{"formula": "silica", "sg": "P6222", "case": "+2% [0001] uniaxial strain, lateral dimensions fixed", "xc": "DFT (PBEsol)", "remark": "doubtful", "reciprocal of the direction-averaged inverse hole effective mass [m_e]": 2.826}
{"formula": "B1 sodium iodide", "xc": "DFT (PBEsol)", "reciprocal of the direction-averaged inverse hole effective mass [m_e]": 0.738}
{"formula": "In2GaAlSe6", "case": "2D sheet, +6% in-plane biaxial strain", "xc": "revPBE+D3(BJ)", "remark": "doubtful", "reciprocal of the direction-averaged inverse hole effective mass [m_e]": 0.640}
{"formula": "GaAlO3", "sg": "Cm", "case": "(001) plane strained biaxially by -3%", "xc": "mBJ", "reciprocal of the direction-averaged inverse hole effective mass [m_e]": 3.193}
{"formula": "YLuTa2O8", "sg": "C2", "xc": "DFT (PBE)", "reciprocal of the direction-averaged inverse hole effective mass [m_e]": 1.880}
{"formula": "MgZnO2", "sg": "Cm", "xc": "vdW-DF-cx", "reciprocal of the direction-averaged inverse hole effective mass [m_e]": 0.854}
{"formula": "Y2Mn2O7", "sg": "Fd-3m", "xc": "r2SCAN+rVV10", "reciprocal of the direction-averaged inverse hole effective mass [m_e]": 1.807, "maximum atom-resolved spin moment [μB]": 2.564}
{"formula": "KNaBr2", "sg": "P-3m1", "xc": "rSCAN", "reciprocal of the direction-averaged inverse hole effective mass [m_e]": 1.189}
{"formula": "Pb2HfTiO6", "sg": "I4mm", "case": "-2% biaxial strain in the (100) plane", "xc": "DFT (PBEsol)", "reciprocal of the direction-averaged inverse hole effective mass [m_e]": 0.470, "E(ε) − E(0) [meV per atom]": 9.021, "mean in-plane normal stress in the tension-positive convention [GPa]": -5.451}
{"formula": "WMoS4", "case": "2D sheet, -2% in-plane uniaxial strain perpendicular to the shortest lattice vector", "xc": "r2SCAN meta-GGA", "reciprocal of the direction-averaged inverse hole effective mass [m_e]": 0.473, "E(ε) − E(0) [meV per atom]": 5.385, "in-plane uniaxial stress (+ tensile, − compressive) [N/m]": -2.921}
{"formula": "Be2YN2Cl", "sg": "P-6m2", "xc": "DFT (PBE)", "remark": "doubtful", "reciprocal of the direction-averaged inverse hole effective mass [m_e]": 1.224}
{"formula": "Cd4SeTe3", "sg": "P3m1", "xc": "r2SCAN+rVV10", "reciprocal of the direction-averaged inverse hole effective mass [m_e]": 0.229}
{"formula": "titanium orthosilicate", "sg": "F-43m", "case": "P = 6 GPa", "xc": "DFT (PBE)", "remark": "doubtful", "reciprocal of the direction-averaged inverse hole effective mass [m_e]": 1.632}
{"formula": "BaCaSn2O6", "sg": "P4/mmm", "xc": "r2SCAN meta-GGA", "remark": "doubtful", "reciprocal of the direction-averaged inverse hole effective mass [m_e]": 1.082}
{"formula": "Sn5Ge3O8", "sg": "Cm", "xc": "rVV10", "reciprocal of the direction-averaged inverse hole effective mass [m_e]": 1.914}
{"formula": "CaMg2AsBi", "sg": "P3m1", "xc": "r2SCAN meta-GGA", "reciprocal of the direction-averaged inverse hole effective mass [m_e]": 0.230}